Calculated properties

rhombohedral K4YU3S8 in R-3m, rhombohedral was studied in r2SCAN+rVV10, where its nearest neighbours (Y–S) equals 2.78 Å, its nearest neighbours (U–S) equals 2.81 Å and its nearest neighbours (K–S) equals 3.17 Å.
Within r2SCAN+rVV10, rhombohedral Rb4Ce3PaS8 in R-3m, rhombohedral is found to have a nearest neighbours (Pa–S) of 2.80 Å, a nearest neighbours (Ce–S) of 2.87 Å and a nearest neighbours (Rb–S) of 3.31 Å.
triclinic C9H6N2O5 in P-1, triclinic was studied in r2SCAN+rVV10, where its nearest neighbours (H–N) equals 1.03 Å, its nearest neighbours (C–H) equals 1.08 Å, its nearest neighbours (C–O) equals 1.22 Å, its nearest neighbours (C–N) equals 1.35 Å and its nearest neighbours (C–C) equals 1.39 Å.
monoclinic Cs3Tl2PuO6 in C2/m, monoclinic was studied in r²SCAN, where its nearest neighbours (Pu–O) equals 1.92 Å, its nearest neighbours (Tl–O) equals 2.54 Å and its nearest neighbours (Cs–O) equals 2.90 Å.
tetragonal V5P4 in I4/m, tetragonal was studied in r²SCAN, where its nearest neighbours (V–P) equals 2.37 Å.
cubic Ac2CoMnO6 in Fm-3m, cubic was studied in r2SCAN+U, where its nearest neighbours (Mn–O) equals 1.91 Å, its nearest neighbours (Co–O) equals 2.03 Å and its nearest neighbours (Ac–O) equals 2.79 Å.
orthorhombic Ca3In2Sb4 in Pnnm, orthorhombic was studied in r2SCAN+rVV10, where its nearest neighbours (In–Sb) equals 2.83 Å and its nearest neighbours (Ca–Sb) equals 3.11 Å.
monoclinic Sr3Pd3Cu in C2/m, monoclinic was studied in r²SCAN, where its nearest neighbours (Pd–Cu) equals 2.54 Å, its nearest neighbours (Pd–Pd) equals 2.76 Å and its nearest neighbours (Sr–Pd) equals 3.10 Å.
Na6Mn2V4O15 in P2/c was studied in r2SCAN+U, where its nearest neighbours (V–O) equals 1.66 Å, its nearest neighbours (Mn–O) equals 2.12 Å and its nearest neighbours (Na–O) equals 2.26 Å.
Within r²SCAN, tetragonal Zr2SiSb3 in P-4m2, tetragonal is found to have a nearest neighbours (Si–Sb) of 2.77 Å, a nearest neighbours (Zr–Sb) of 2.95 Å and a nearest neighbours (Zr–Si) of 2.95 Å.
cubic InRh4Te8 in F-43m, cubic was studied in r2SCAN+rVV10, where its nearest neighbours (Rh–Te) equals 2.63 Å and its nearest neighbours (In–Te) equals 2.78 Å.
monoclinic Cu2Au8Zn in C2/m, monoclinic was studied in r²SCAN, where its nearest neighbours (Cu–Au) equals 2.67 Å and its nearest neighbours (Au–Zn) equals 2.71 Å.